Q: What does r2SCAN+rVV10 give for the rhombohedral Zr<sub>3</sub>NbC<sub>4</sub>(01-18) surface (space group No. 166)?
A: The γ<sub>surf</sub> is 1.9 J m-2.

Task: estimate the r2SCAN result for the monoclinic La<sub>12</sub>Y<sub>11</sub>InO<sub>24</sub>(O<sub>2</sub>)<sub>12</sub>(100) surface (space group No. 8).
Answer: γ<sub>surf</sub> 0.9 J m-2

Task: estimate the r2SCAN+rVV10 result for the (11-2) surface of Pb7HgTi12O32 (space group Cm).
Answer: γ<sub>surf</sub> 0.7 J m-2

Q: What does r2SCAN give for the rhombohedral Ta<sub>2</sub>Nb<sub>3</sub>Mo<sub>2</sub>(20-25) surface (space group No. 166)?
A: The γ<sub>surf</sub> is 2.9 J m-2.